Computed values

Formula & Case & Theory & Remark & Conduction band minimum below the vacuum level [eV] \\
\hline
indium(II) sulfide & sheet & PBE0@PBE & - & 3.82 \\
ZrPtS$_2$Se$_2$ & sheet & PBEsol & doubtful & 5.21 \\
Sb$_4$Se$_3$Te$_3$ & sheet, -3% in-plane biaxial strain & PBE & - & 4.46 \\
W$_3$S$_4$Se$_2$ & sheet, +1.5% in-plane biaxial strain & PBEsol & doubtful & 3.69 \\
BiSbSTe2 & sheet & PBEsol & doubtful & 4.12 \\
Bi$_4$S$_3$Te$_3$ & sheet & PBE+D3(BJ) & - & 4.96 \\
scandium orthoaluminate & sheet & HSEsol & doubtful & 5.41 \\
platinum(IV) selenide & sheet, uniaxially strained in-plane by +0.5%, normal to a shortest lattice vector & HSEsol & - & 4.31 \\
ZrTiSn2S8 & sheet, +3% biaxial strain in its plane & PBE & - & 6.33 \\
SnBiSbSe$_4$ & sheet & PBEsol & doubtful & 5.04 \\
ZrSeTe & sheet & PBEsol & doubtful & 5.22 \\
Sn$_2$S$_3$Se & sheet, uniaxial strain of +1.5% parallel to the shortest primitive vector & r2SCAN & - & 5.29 \\
ZrSnS$_4$ & sheet, uniaxially strained in-plane by +1%, normal to a shortest lattice vector & HSE06 & - & 6.13 \\
In$_3$SbTe$_6$ & sheet & PBEsol & doubtful & 5.08 \\
gallium(II) telluride & sheet & r2SCAN & - & 3.70 \\
SnPtS$_4$ & sheet & PBEsol & - & 4.89 \\